DFT-r2SCAN predicts that hydrogen interstitial (H_i) in amorphous In-Si oxide with In:Si = 14:1 (sample #1, 152 atoms) (remark: a learned potential made the glass; not checked against measurements; the RPA puts such levels lower in energy) has a transition level below conduction band (+1/-1, between each charge's most stable site, counting only the hydride at -1) of -1.39 eV and a transition level below conduction band (+1/-1, between each charge's most stable site) of -1.39 eV. HSE06-D3(BJ)//r²SCAN+rVV10 with a CCSD(T) cluster correction gives the etch step H2O2(g) → H2O (near the surface, with no covalent bond to it) + O (on the site's own Si and its neighbour Si), with the surface's Si-Si (the named bond) parted (the first reaction of H2O2 near the Si-Si chain bond of (*Si)(*SiH)Si(OH)2; once the site has reacted with 1 H2O) on Si(110), with one H on each top Si atom (1.25 nm² cell) (remark: r2SCAN+rVV10 missed its lab check on barriers; another bond may react more easily) an activation barrier (from the adsorbed state) of 1.06 eV, a transition-state energy (relative to the separated reactants) of 0.54 eV and a reverse barrier of 6.29 eV.